Computed values

Task: estimate the r2SCAN+rVV10 result for orthorhombic antipolar ZrO2 (space group No. 61, Pbca) containing neodymium on 6.25% of its cation sites and charge-balancing oxygen vacancies on 1.56% of its O sites (epitaxially strained to the (001) plane of the polar phase at +2% biaxial strain, in its own lowest-energy orientation, single Zr30Nd2O63 SQS).
Answer: effective coordination number (ECN) of Nd 6.4, average bond length of Nd 2.359 Å, effective coordination number (ECN) of Zr 6.7, average bond length of Zr 2.159 Å, effective coordination number (ECN) of O 3.4 and average bond length of O 2.163 Å